Calculated properties

tetragonal RuMoV2 [#123]; PET-OMAD-S (machine-learned potential); volume: 14 Å³ per atom
monoclinic Sn3SeTe2 [#15]; DFT (r2SCAN); volume: 31 Å³ per atom
trigonal SrBa2As2 [#164]; PET-OMat-S+D3(BJ) (machine-learned potential); volume: 36 Å³ per atom
orthorhombic ordered In0.5Al0.5P0.25As0.75 [#25]; DFT (r2SCAN); volume: 25 Å³ per atom